Calculated properties

| Compound | Space group | System | Method | Density of states within about 0.4 eV of the Fermi level [states/eV per atom] |
|---|---|---|---|---|
| K2TiRuO6 | #225 | V_K⁰ defect, 40-atom cell | DFT-HSE06 | 0.349 |
| ZnPbTi4N2 | #187 | V_N⁰ defect, 32-atom cell | r²SCAN+rVV10 | 0.604 |
| BaMgAu2Zn2 | C2/m | - | MS-B86bl | 0.440 |
| NbTi3O8 | #25 | - | DFT (LDA) | 0.497 |